LDA predicts that Ti3HfSi2C6 (P3m1, No. 156) (-0.75% isotropic strain within the (0001) plane) has an E_strained − E_unstrained of 1.534 meV atom⁻¹ and an average in-plane stress (tensile positive) of -2.585 GPa. DSH predicts that PtSrBaO3 (C2/m, No. 12) has a calculated band gap Eg of 3.29 eV. LDA gives LaIrGa3 (Fmm2) a cell volume per atom of 19.1 Å³/atom. r2SCAN gives MoW2Ta3 (P2/m, No. 10) a lowest Γ-point phonon frequency excluding acoustic modes (imaginary reported as negative) of 100.7 cm^-1. WC predicts that SnCuMg2 (F-43m, No. 216) (remark: doubtful) has an avg. Fermi velocity vF of 9.737 10⁵ m/s. r2SCAN predicts that GaAuS2 (I-42d, No. 122) has a ΔHf of -0.46 eV per atom. PBEsol gives MgMoN2 (P63/mmc) (+0.8% uniaxial strain along [11-20]) a calculated band gap Eg of 0.67 eV. PET-MAD-S 1.6 (machine-learned potential) predicts that Pb4ZnSSe4 (Imm2, No. 44) has a lowest Γ-point phonon frequency excluding acoustic modes (imaginary reported as negative) of -102.8 cm^-1. r2SCAN predicts that CrV5 (P4/mmm, No. 123) has a lowest Γ-point phonon frequency excluding acoustic modes (imaginary reported as negative) of -45.07 cm^-1. HISS predicts that RuMoHf2 (P4/mmm, No. 123) has a near-Fermi-level density of states (DOS, window half-width ≈ 0.2 eV) of 0.689 states/eV per atom and an avg. Fermi velocity vF of 5.762 10⁵ m/s. PET-MAD-S 1.6 (machine-learned potential) predicts that Be4Ra2As3P (Amm2, No. 38) has a ΔHf of -0.74 eV per atom. PBEsol gives LuLiC2O6 (R-3, No. 148) (+1.6% axial strain in the [0001] direction) an E_strained − E_unstrained of 0.634 meV atom⁻¹ and an axial stress under uniaxial loading (tensile positive) of 1.211 GPa. PBEsol predicts that Ti3C2 (R-3m, No. 166) has a calculated band gap Eg of 0.00 eV. PBEsol predicts that Sr2OPo (P4/nmm) has a static dielectric constant κ of 14.3. CHGNet 0.3.0 (machine-learned potential) gives tetragonal silver indium sulfide (+1.5% [100]/[001] shear strain) an E_strained − E_unstrained of 0.105 meV atom⁻¹ and a stress in shear of 0.103 GPa. optB88-vdW gives Sn2Pb3Se4Te (R3m, No. 160) (+6.75% [0001]/[1-100] shear strain) an E_strained − E_unstrained of 18.16 meV atom⁻¹ and a stress in shear of 2.833 GPa. r2SCAN predicts that TeSeO6 (R-3, No. 148) (uniaxially strained by +2.4% along [0001], zero transverse strain) has a static dielectric constant κ of 18.4. r2SCAN predicts that cubic perovskite BaNbO3 (Pm-3m) has a reflectivity R(λ = 589 nm) of 41.29 %, a 589 nm refractive index of 0.264, a k (589 nm) of 0.449, a 193 nm refractive index of 1.205 and a k (193 nm) of 0.926. PBEsol predicts that CuMoNbTi (F-43m, No. 216) (+1% isotropic strain within the (001) plane) has a lowest Γ-point phonon frequency excluding acoustic modes (imaginary reported as negative) of 168.1 cm^-1. rVV10 gives β-selenium dioxide (-1.6% isotropic strain within the (001) plane) a calculated Eg^dir of 3.687 eV. PBEsol predicts that AlGaHgSe4 (I-4, No. 82) has a ΔHf of -0.58 eV per atom. SCAN+rVV10 gives Na3Ca3AsSb2 (P-62m) (remark: doubtful: the cell isn't fully relaxed) a calculated band gap Eg of 1.55 eV. MACE-MPA-0 (machine-learned potential) predicts that CdSb2 (I4_122, No. 98) (-1.5% isotropic strain within the (110) plane) has an E_strained − E_unstrained of 2.945 meV atom⁻¹ and an average in-plane stress (tensile positive) of -0.952 GPa. PBEsol gives RhSrSi (P4/nmm, No. 129) (in the SrCoSi lattice) (remark: without LO-TO splitting) a highest phonon wavenumber at q = 0 (without LO–TO splitting) of 391 cm^-1.